Simulation summary

According to PBE, the (11-20) surface of SnSiGe2 (R3m) (6.2 Å film, hydrogen-capped) has an ionization energy of 4.68 eV. At the HSE03 level, trigonal GaInAsBi (11-20) (P3m1, No. 156) (thickness t = 6.5 Å) shows an ionization energy of 4.92 eV. At the PBE level, a neutral Se vacancy in a sheet of GaSe (36-atom cell) shows an ionization energy of 5.46 eV. At the vdW-DF-cx level, the (001) surface plane of monoclinic sodium antimonite (NaSbO2) (C2/c, No. 15) (thickness t = 4.4 Å) shows an ionization energy of 4.80 eV. According to PBE+D3, trigonal InGaAlSb3 (11-20) (P3m1, No. 156) (thickness t = 8.9 Å) has an ionization energy of 4.53 eV. According to r2SCAN, trigonal BeZn2S3 (11-20) (P3m1, No. 156) (thickness t = 5.5 Å) has an ionization energy of 6.45 eV. According to r2SCAN, the (11-20) surface of SnSi2Ge3 (P3m1) (8.1 Å film, hydrogen-capped) has an ionization energy of 4.68 eV. According to HSE06, trigonal In2GaAsSb2 (11-20) (P3m1, No. 156) (thickness t = 4.4 Å) has an ionization energy of 5.31 eV. According to PBE+D3(BJ), a sheet of Mo2SSe2Te (P21/m) (2 layers) has an ionization energy of 5.20 eV. According to r2SCAN+D4, orthorhombic In2AlP2Sb (010) (Imm2, No. 44) (thickness t = 6.4 Å) has an ionization energy of 4.77 eV. At the PBE+D3(BJ) level, a sheet of MgCdI4 (C2/m) (1 layer) shows an ionization energy of 6.26 eV. According to LDA, rhombohedral Sn2CGe (11-20) (R3m, No. 160) (thickness t = 7.8 Å) has an ionization energy of 4.33 eV.